HSE06 ΔSCF on r2SCAN geometries gives an O atom (neighbours Ga at 1.91 Å (which has 4 O), In at 2.20 Å (4 O), In at 2.22 Å (6 O), In at 2.25 Å (5 O); 2.92 Å from the defect) at an O vacancy holding two H (charge 0; as two H on metals; the missing O was bonded to 3 Ga; nearest metals Ga at 1.6 Å, Ga at 2.1 Å, Ga at 2.8 Å, Ga at 2.9 Å and Zn at 3.3 Å) in amorphous InGaZnO4 (cooled at 3 K/ps) (remark: not checked against measurements; a learned potential made the glass; includes a lasting rearrangement of the glass) an oxygen 1s core-level binding energy minus its mean value in the film without defects of 0.25 eV.